With PBEsol ΔSCF on r2SCAN geometries, we obtain for a substitutional arsenic dopant adjacent to a substitutional arsenic dopant (As_{Ge}–As_{Ge}) in diamond-cubic Ge in Fd-3m, #227 (at the measured lattice, charge 0, atom: Ge with 3 Ge at 2.44 to 2.46 Å and 1 As at 2.47 Å, 2.5 Å from the defect) (remark: such values missed their lab check; one k-point can split like atoms by about 0.3 eV) a Ge 2p core-level shift relative to the perfect crystal of 0.11 eV.
With HSE06 ΔSCF on r2SCAN geometries, we obtain for a missing oxygen atom adjacent to germanium-site aluminum (v_{O}–Al_{Ge}) in tetragonal GeO2 (charge +1, atom: Ge with 5 O at 1.77 to 1.88 Å, 2.1 Å from the defect) (remark: such values missed their lab check) a Ge 2p core-level shift relative to the perfect crystal of 0.71 eV.